According to PBE, F replacing O in marcasite LiO2 (sublattice concentration 1/16) has a length of lattice vector a of 4.040 Å, a lattice constant b of 4.956 Å, a lattice parameter c of 2.735 Å, a mean dopant–nearest-neighbour distance of 1.514 Å and a change in average atomic volume of 2.387 %. At the r2SCAN level, Ta3V3B4 (space group P2/m, monoclinic) shows a length of lattice vector a of 5.941 Å, a lattice constant b of 3.173 Å, a lattice parameter c of 5.982 Å and a β (conventional cell) of 90.26 °. At the PBEsol level, Hf replacing Ta in Ta3Sn (space group Pm-3n, cubic) (Hf doping level: 8.33%) shows a length of lattice vector a of 5.282 Å, a doped-site bond distance d_avg, averaged over the 14 nearest neighbours of 3.085 Å and a change in average atomic volume of 1.100 %. In the lab, AgReO4 (I41/a) shows a = 5.36 Å (tetragonal) and a density of 7.05 g/cm³ (298 K). At the PBEsol level, AgReO4 (space group I4_1/a, tetragonal) shows a length of lattice vector a of 5.341 Å, a lattice parameter c of 11.32 Å, a density of 7.366 g/cm3, a mean nearest-neighbor separation of 1.874 Å and an average bond length from Ag to its 8 closest atoms of 2.516 Å. According to PBE, Ni2P (space group P31m, trigonal) has a length of lattice vector a of 5.881 Å and a lattice parameter c of 3.364 Å. According to PBE, Sb replacing Ge (site 1 of 2) in GeSe2 (space group Fdd2, orthorhombic) (Sb doping level: 16.7%) has a length of lattice vector a of 12.31 Å, a lattice constant b of 24.77 Å, a lattice parameter c of 7.764 Å, a doped-site bond distance d_avg, averaged over the 4 nearest neighbours of 2.732 Å and a change in average atomic volume of -3.585 %. At the PBE+D3(BJ) level, I replacing Te (site 1 of 4) in BiSb3Se2Te4 (space group Cm, monoclinic) (sublattice concentration 1/12) shows a length of lattice vector a of 7.465 Å, a lattice constant b of 4.241 Å, a lattice parameter c of 19.37 Å, a doped-site bond distance d_avg, averaged over the 3 nearest neighbours of 3.194 Å and a change in average atomic volume of 0.926 %. At the PBE level, Co2PtNi3Si6 (space group Pm, monoclinic) shows a length of lattice vector a of 5.664 Å, a lattice constant b of 3.302 Å, a lattice parameter c of 7.792 Å and a β (conventional cell) of 95.53 °. At the r2SCAN level, Cl replacing O (site 2 of 2) in NaCaBO3 (space group C2/c, monoclinic) (Cl doping level: 16.7%) shows a length of lattice vector a of 5.305 Å, a lattice constant b of 10.04 Å, a lattice parameter c of 6.849 Å, a mean dopant–nearest-neighbour distance of 1.961 Å and a change in average atomic volume of 24.60 %. According to PBEsol, LaAg2 (space group Imma, orthorhombic) has a length of lattice vector a of 4.792 Å, a lattice constant b of 7.163 Å, a lattice parameter c of 8.131 Å, a density of 8.440 g/cm3, a mean nearest-neighbor separation of 2.912 Å and a shortest interatomic distance of 2.762 Å. According to PBE, HfZrO4 (space group C2/m, monoclinic) has a length of lattice vector a of 11.44 Å, a lattice constant b of 4.025 Å, a lattice parameter c of 8.050 Å and a β (conventional cell) of 110.6 °. At the PBEsol level, Se replacing S (site 4 of 4) in Sb4AsPS4 (space group Cm, monoclinic) (sublattice concentration 1/12) shows a length of lattice vector a of 10.53 Å, a lattice constant b of 3.934 Å, a lattice parameter c of 12.15 Å, a doped-site bond distance d_avg, averaged over the 3 nearest neighbours of 2.753 Å and a change in average atomic volume of 0.764 %. Experiment gives SnS2 (P63mc) a = 3.645 Å (4H). Experiment gives SnS2 (P-3m1) a density of 4.47 g/cm³. At the PBE+D3(BJ) level, 4H-SnS2 (space group P6_3mc, hexagonal) shows a length of lattice vector a of 3.668 Å, a lattice parameter c of 11.65 Å, a density of 4.472 g/cm3, a mean nearest-neighbor separation of 2.583 Å and a mean spacing of neighbouring layers of 5.825 Å. According to PBE+D3(BJ), Sb replacing W in WMoO4 (space group P-6m2, hexagonal) (sublattice concentration 1/4) has a length of lattice vector a of 2.871 Å, a lattice parameter c of 9.959 Å, a doped-site bond distance d_avg, averaged over the 6 nearest neighbours of 2.200 Å and a change in average atomic volume of 3.018 %. At the PBEsol level, N replacing O (site 2 of 6) in HfZr3O8 (space group Amm2, orthorhombic) (N doping level: 6.25%) shows a length of lattice vector a of 3.621 Å, a lattice constant b of 7.169 Å, a lattice parameter c of 10.26 Å, a doped-site bond distance d_avg, averaged over the 10 nearest neighbours of 2.454 Å and a change in average atomic volume of 0.708 %. According to PBE+D3(BJ), Sb4Se3Te3 (space group Cm, monoclinic) has a length of lattice vector a of 19.48 Å, a lattice constant b of 4.149 Å, a lattice parameter c of 7.187 Å, a density of 6.375 g/cm3, a mean nearest-neighbor separation of 2.890 Å and a β (conventional cell) of 97.09 °.